Simulation summary

## ScIn3S6 (scandium indium sulfide) (R-3, No. 148), (10-10) biaxial strain, ε = -1%
DFT (PBEsol) results
remark: doubtful
directional harmonic mean hole mass ⟨1/m_h*⟩⁻¹: 0.835 m0